Calculated properties

| compound | system | theory | remark | result |
|---|---|---|---|---|
| polar o-phase (Pca21) Hf0.5Zr0.5O2(001) with RuAl(110) top and bottom contacts shorted together | 8 cation planes thick, ordered alloy, CsCl-type RuAl strained to fit the film, abrupt single-domain model, polarization counted from cubic fluorite, with 1/2 H added for each outermost cation at its top interface, at the top electrode | RPBE on r²SCAN+rVV10 geometries | the same calculation in r2SCAN+rVV10 missed its lab check; includes any change in the interface's bonding | Φn(P away from electrode) − Φn(P toward electrode) -0.42 eV |
| wurtzite Al0.67Sc0.33N(0001) capacitor with short-circuited Pt(111) electrodes | 8 cation planes thick, ordered alloy with zigzag chains of the rarer cation, fcc Pt strained to fit the film, single domain, with 1/3 F added for each outermost cation at its top interface, at the top electrode | RPBE on r²SCAN+rVV10 geometries | the same calculation in r2SCAN+rVV10 missed its lab check; an interface reacted; includes any change in the interface's bonding | Φn(P away from electrode) − Φn(P toward electrode) 1.06 eV |
| a shorted capacitor of polar (Pca21) Hf0.5Zr0.5O2 (001) between W-ended WN(0001) electrodes | 8 cation planes thick, ordered alloy, NiAs-type WN strained to fit the film, abrupt single-domain model, polarization counted from cubic fluorite | PBEsol on r²SCAN+rVV10 geometries | the same calculation in r2SCAN+rVV10 missed its lab check; the electrode is strained by up to 7.2%; sensitive to spin; includes any change in the interface's bonding | Φn(P away from electrode) − Φn(P toward electrode) -0.15 eV |
| Mo/o-HfO2/Mo stack in short circuit ((001)-oriented Pca2_1 film, (110)-oriented metal) | 8 cation planes thick, bcc Mo strained to fit the film, abrupt single-domain model, polarization counted from cubic fluorite, with 1/2 N added for each outermost cation at its top interface, at the top electrode | LDA on r²SCAN+rVV10 geometries | the same calculation in r2SCAN+rVV10 missed its lab check; includes any change in the interface's bonding | Φn(P away from electrode) − Φn(P toward electrode) 0.07 eV |
| W/o-Hf0.5Zr0.5O2/W stack in short circuit ((001)-oriented Pca2_1 film, (110)-oriented metal) | 8 cation planes thick, ordered alloy, bcc W strained to fit the film, abrupt single-domain model, polarization counted from cubic fluorite, with 1/2 F added for each outermost cation at its top interface, at the bottom electrode | r²SCAN+rVV10 | this method missed its lab check; includes any change in the interface's bonding | Φn(P away from electrode) − Φn(P toward electrode) -0.42 eV; λ_eff of the electrode/film interface -0.030 angstrom |
| ferroelectric o-phase (Pca21) ZrO2 (001) layer between two grounded N-terminated WN (0001) contacts | single-domain slab with 8 cation planes, WN in the NiAs structure strained to fit it, atomically abrupt interfaces, polarization measured from the cubic fluorite structure | TASK on r²SCAN+rVV10 geometries | the same calculation in r2SCAN+rVV10 missed its lab check; the electrode is strained by up to 6.8%; an electrode reconstructed; includes any change in the interface's bonding | Φn(P away from electrode) − Φn(P toward electrode) -2.26 eV |
| metal-ferroelectric-metal stack of (001)-oriented P4mm PbZr0.5Ti0.5O3 and Pd(001) electrodes at zero bias | 17 metal-cation planes, (Zr,Ti)O2-ended, ordered alloy, fcc Pd coherently strained to the film, abrupt and single-domain | spin-polarized r²SCAN+rVV10 on geometries relaxed without spin | the same calculation in r2SCAN+rVV10 missed its lab check; sensitive to spin; includes any change in the interface's bonding | Φn(P away from electrode) − Φn(P toward electrode) 1.30 eV |
| a shorted capacitor of polar (Pca21) Hf0.5Zr0.5O2 (001) between Ta-ended TaN(111) electrodes | 8 cation planes thick, ordered alloy, rock-salt TaN strained to fit the film, abrupt single-domain model, polarization counted from cubic fluorite, with 1/2 O removed and 1/2 F added for each outermost cation at its top interface, at the top electrode | RPBE on r²SCAN+rVV10 geometries | the same calculation in r2SCAN+rVV10 missed its lab check; an electrode reconstructed; includes any change in the interface's bonding | Φn(P away from electrode) − Φn(P toward electrode) -0.36 eV |
| wurtzite Al0.67Sc0.33N(0001) capacitor with short-circuited Mo(110) electrodes | 8 cation planes thick, ordered alloy with zigzag chains of the rarer cation, bcc Mo strained to fit the film, abrupt single-domain model, with 1/3 N removed for each outermost cation at its top interface, at the bottom electrode | TASK on r²SCAN+rVV10 geometries | the same calculation in r2SCAN+rVV10 missed its lab check; includes any change in the interface's bonding | Φn(P away from electrode) − Φn(P toward electrode) -0.41 eV |
| (0001)-oriented wurtzite Zn0.67Mg0.33O between short-circuited titanium-terminated TiC(111) electrodes | film thickness 8 cation layers, ordered zigzag chains of the minor cation, B1-TiC constrained to the film's in-plane lattice, one domain | PBEsol on r²SCAN+rVV10 geometries | the same calculation in r2SCAN+rVV10 missed its lab check; the electrode is strained by up to 6.1%; an interface reacted; carriers spilled into the film in r2SCAN+rVV10, so barriers and fields reflect a pinned band edge, not the interface; includes any change in the interface's bonding | Φn(P away from electrode) − Φn(P toward electrode) -0.97 eV |
| Ru/o-Hf0.5Zr0.5O2/Ru stack in short circuit ((111)-oriented Pca2_1 film, (0001)-oriented metal) | 6 cation planes thick, ordered alloy, hcp Ru strained to fit the film, abrupt single-domain model, polarization counted from cubic fluorite, with Mo in place of the metal of the electrode's first plane at its top interface, at the top electrode | LDA on r²SCAN+rVV10 geometries | the same calculation in r2SCAN+rVV10 missed its lab check; includes any change in the interface's bonding | Φn(P away from electrode) − Φn(P toward electrode) -0.12 eV |
| Ag/o-ZrO2/Ag stack in short circuit ((001)-oriented Pca2_1 film, (111)-oriented metal) | MFM stack with abrupt interfaces, single-domain FE of 8 cation layers, FCC silver strained to the FE lattice, P counted from nonpolar cubic fluorite | TASK on r²SCAN+rVV10 geometries | the same calculation in r2SCAN+rVV10 missed its lab check; the electrode is strained by up to 5.3%; includes any change in the interface's bonding | Φn(P away from electrode) − Φn(P toward electrode) -0.04 eV |
| metal-ferroelectric-metal stack of (001)-oriented P4mm PbZr0.5Ti0.5O3 and Ag(001) electrodes at zero bias | 16 cation planes thick, ending in (Zr,Ti)O2 below and PbO above, ordered alloy, fcc Ag strained to fit the film, single domain, at the top electrode | RPBE on r²SCAN+rVV10 geometries | the same calculation in r2SCAN+rVV10 missed its lab check; sensitive to the k-mesh; an interface reacted; a band edge may be pinned at the Fermi level; includes any change in the interface's bonding | Φn(P away from electrode) − Φn(P toward electrode) 0.33 eV |
| a shorted capacitor of tetragonal (P4mm) PbTiO3 (001) between Co-ended CoAl(001) electrodes | 16 cation planes thick, ending in TiO2 below and PbO above, CsCl-type CoAl strained to fit the film, abrupt single-domain model, at the top electrode | spin-polarized r²SCAN+rVV10 on geometries relaxed without spin | the same calculation in r2SCAN+rVV10 missed its lab check; carriers spilled into the film in r2SCAN+rVV10, so barriers and fields reflect a pinned band edge, not the interface; sensitive to spin; includes any change in the interface's bonding | Φn(P away from electrode) − Φn(P toward electrode) 0.47 eV |
| a shorted capacitor of polar (Pca21) ZrO2 (001) between Rh(111) electrodes | 8 cation planes thick, fcc Rh strained to fit the film, abrupt single-domain model, polarization counted from cubic fluorite | r²SCAN+rVV10 | this method missed its lab check; includes any change in the interface's bonding | Φn(P away from electrode) − Φn(P toward electrode) -0.67 eV; λ_eff of the electrode/film interface -0.047 angstrom |
| ferroelectric o-phase (Pca21) ZrO2 (001) layer between two grounded Ti-terminated TiB2 (0001) contacts | single-domain slab with 8 cation planes, TiB2 in the AlB2 structure strained to fit it, atomically abrupt interfaces, polarization measured from the cubic fluorite structure | PBEsol with a finer k-mesh on r²SCAN+rVV10 geometries | the same calculation in r2SCAN+rVV10 missed its lab check; includes any change in the interface's bonding | Φn(P away from electrode) − Φn(P toward electrode) 0.32 eV |
| (0001)-oriented wurtzite Zn0.67Mg0.33O between short-circuited aluminum-terminated RuAl(001) electrodes | t = 8 cation layers, ordered zigzag chains of minority cations, RuAl (CsCl type) strained to film, monodomain, abrupt interfaces | PBEsol with a finer k-mesh on r²SCAN+rVV10 geometries | the same calculation in r2SCAN+rVV10 missed its lab check; the electrode is strained by up to 5.9%; sensitive to the k-mesh; carriers spilled into the film in r2SCAN+rVV10, so barriers and fields reflect a pinned band edge, not the interface; includes any change in the interface's bonding | Φn(P away from electrode) − Φn(P toward electrode) 0.34 eV |
| a shorted capacitor of wurtzite Al0.86Sc0.14N (0001) between WSi2(110) electrodes | 8 cation planes thick, ordered alloy with zigzag chains of the rarer cation, tetragonal WSi2 strained to fit the film, abrupt single-domain model | TASK on r²SCAN+rVV10 geometries | the same calculation in r2SCAN+rVV10 missed its lab check; the electrode is strained by up to 7.7%; an electrode reconstructed; includes any change in the interface's bonding | Φn(P away from electrode) − Φn(P toward electrode) -0.44 eV |
| wurtzite Ga0.67Sc0.33N(0001) capacitor with short-circuited Rh(111) electrodes | 8 cation layers, ordered zigzag chains of the minority cation, mismatch taken up by straining the fcc Rh, abrupt interfaces, no domain walls | LDA on r²SCAN+rVV10 geometries | the same calculation in r2SCAN+rVV10 missed its lab check; includes any change in the interface's bonding | Φn(P away from electrode) − Φn(P toward electrode) -0.28 eV |
| wurtzite Al0.86Sc0.14N(0001) capacitor with short-circuited Rh(111) electrodes | 8 cation layers, ordered zigzag chains of the minority cation, mismatch taken up by straining the fcc Rh, abrupt interfaces, no domain walls | r²SCAN+rVV10 | this method missed its lab check; includes any change in the interface's bonding | Φn(P away from electrode) − Φn(P toward electrode) -0.09 eV; λ_eff of the electrode/film interface -0.003 angstrom |
| Ru/o-ZrO2/Ru stack in short circuit ((111)-oriented Pca2_1 film, (0001)-oriented metal) | 6 cation planes thick, hcp Ru strained to fit the film, abrupt single-domain model, polarization counted from cubic fluorite, with 1/2 N added for each outermost cation at its top interface, at the bottom electrode | PBEsol on r²SCAN+rVV10 geometries | the same calculation in r2SCAN+rVV10 missed its lab check; includes any change in the interface's bonding | Φn(P away from electrode) − Φn(P toward electrode) -0.17 eV |
| (0001)-oriented wurtzite ZnO between short-circuited vanadium-terminated VN(111) electrodes | 8-cation-layer monodomain film, rock-salt VN electrodes strained to match it | LDA on r²SCAN+rVV10 geometries | the same calculation in r2SCAN+rVV10 missed its lab check; an electrode reconstructed; an interface reacted; carriers spilled into the film in r2SCAN+rVV10, so barriers and fields reflect a pinned band edge, not the interface; includes any change in the interface's bonding | Φn(P away from electrode) − Φn(P toward electrode) -0.95 eV |
| (0001)-oriented wurtzite Al0.86B0.14N between short-circuited nitrogen-terminated TiN(111) electrodes | film thickness 8 cation layers, ordered zigzag chains of the minor cation, B1-TiN constrained to the film's in-plane lattice, one domain | PBEsol with a finer k-mesh on r²SCAN+rVV10 geometries | the same calculation in r2SCAN+rVV10 missed its lab check; an electrode reconstructed; an interface reacted; includes any change in the interface's bonding | Φn(P away from electrode) − Φn(P toward electrode) 0.04 eV |
| Al/o-HfO2/Al stack in short circuit ((001)-oriented Pca2_1 film, (111)-oriented metal) | MFM stack with abrupt interfaces, single-domain FE of 8 cation layers, FCC aluminum strained to the FE lattice, P counted from nonpolar cubic fluorite | r²SCAN+rVV10 | this method missed its lab check; the electrode is strained by up to 7.3%; includes any change in the interface's bonding | Φn(P away from electrode) − Φn(P toward electrode) -0.20 eV; λ_eff of the electrode/film interface -0.016 angstrom |
| a shorted capacitor of polar (Pca21) Hf0.5Zr0.5O2 (001) between Mo(110) electrodes | 8 cation planes thick, ordered alloy, bcc Mo strained to fit the film, abrupt single-domain model, polarization counted from cubic fluorite, with Mo in place of all the outermost cations and 1 O added for each outermost cation at its top interface, at the bottom electrode | RPBE on r²SCAN+rVV10 geometries | the same calculation in r2SCAN+rVV10 missed its lab check; sensitive to spin; includes any change in the interface's bonding | Φn(P away from electrode) − Φn(P toward electrode) 0.22 eV |
| ferroelectric o-phase (Pca21) Hf0.5Zr0.5O2 (001) layer between two grounded N-terminated TiN (111) contacts | 8 cation planes thick, ordered alloy, rock-salt TiN strained to fit the film, abrupt single-domain model, polarization counted from cubic fluorite, with 1/2 O added and 1/2 H added for each outermost cation at its top interface, at the bottom electrode | RPBE on r²SCAN+rVV10 geometries | the same calculation in r2SCAN+rVV10 missed its lab check; an electrode reconstructed; includes any change in the interface's bonding | Φn(P away from electrode) − Φn(P toward electrode) -2.12 eV |